| Formula | Space group | Method | Remark | ΔE_f [eV/atom] |
|---|---|---|---|---|
| As3 B2 In1 | P-6m2 | optB86b-vdW | doubtful: it includes the strain energy of another functional's geometry | 0.39 |
| C3 Hf8 N3 | C2/m | PET-OMAD-S (machine-learned potential) | - | -1.30 |
| lead cadmium iodide (PbCd2I6) | R3m | MACE-MPA-0+D3(BJ) (machine-learned potential) | - | -0.92 |
| Hf-V compound HfV | P-6m2 | PBEsol | - | 0.39 |
| potassium thallium tin fluoride (KTlSnF6) | P3m1 | PBE | - | -2.49 |
| Zn6Se3TeS2 | P2 | PET-OMat-S (machine-learned potential) | - | -0.52 |
| InLiS | C2/m | PBE | doubtful: it includes the strain energy of another functional's geometry | -0.57 |
| LiMg14Ti | Amm2 | PBE | doubtful: it includes the strain energy of another functional's geometry | 0.05 |